DFT results

crystal, symmetry, system, functional, remark, mean nearest-neighbour (NN) spacing [Å], z_max − z_min of the slab's atomic positions [Å], shortest interatomic distance [Å]
(100)-oriented Mo₁₀Ta surface, C2/m, 5.6 Å thick film, r²SCAN, -, 2.555, 4.700, 2.487
Ir2BiO6, P-31m, "(11-20) surface, 5.3 Å film", r²SCAN, not the ground state, 1.941, 4.591, 1.878
IrRh2CoAl4, R-3m, "(10-10) surface, 4.8 Å film", r²SCAN, -, 2.476, 3.686, 2.437
(100)-oriented In₂ScY₂ surface, P4/mbm, 15.6 Å thick film, r²SCAN, -, 3.030, 14.19, 2.878
(001)-oriented Ga₄LaSc₂ surface, Immm, 8.8 Å thick film, r²SCAN, -, 2.723, 6.324, 2.551
Ti2Sn, Pnma, "(001) surface, 8.6 Å film", r²SCAN, -, 2.808, 7.174, 2.749
(101)-oriented copper aluminium diselenide surface, P4₂/m, 16.7 Å thick film, r²SCAN, -, 2.292, 15.77, 2.238
MnPt6Ni5, P2/m, "(001) surface, 19.4 Å film", PBEsol, -, 2.594, 17.21, 2.568
(110)-oriented GaMg₄Zn surface, P4/mmm, 9.2 Å thick film, r²SCAN, -, 2.837, 7.230, 2.792
(101̄0)-oriented Al₄Fe₃Mn₂ surface, P3̄m1, 7.1 Å thick film, PBEsol, -, 2.388, 6.000, 2.258
(100)-oriented gallium(III) arsenide surface, P4₂/mnm, 17.3 Å thick film, HSE06, -, 2.433, 15.28, 2.377
(111)-oriented NNi₈ surface, Fm3̄m, 4.1 Å thick film, r²SCAN, -, 1.983, 2.070, 1.837